[CCSD(T)//ωB97X-D3(BJ)] the gas-phase dissociative ionization e⁻ + Mg(CF3)Cl → Mg(CF3)⁺ + Cl + 2 e⁻ (remark: not checked against measurements): 0 K thermochemical threshold energy = 12.30 eV
[CCSD(T)//ωB97X-D3(BJ)] dissociative ionization of gaseous CH2I into CHI + H⁺ + 2 e⁻ by electron impact (remark: not checked against measurements; a ground state's spin is unsure; spin-contaminated): 0 K thermochemical threshold energy = 17.99 eV
[ωB97M-V//ωB97X-D3(BJ)] gas-phase dissociative electron attachment e⁻ + Mo(NMe2) → Mo + NMe2⁻ (remark: not checked against measurements): 0 K thermochemical threshold energy = 1.71 eV
[ωB97M-V//ωB97X-D3(BJ)] gas-phase dissociative ionization e⁻ + SnH2(vinyl) → SnH2⁺ (as loosely held pieces) + C2H3 + 2 e⁻ (remark: not checked against measurements): 0 K thermochemical threshold energy = 9.78 eV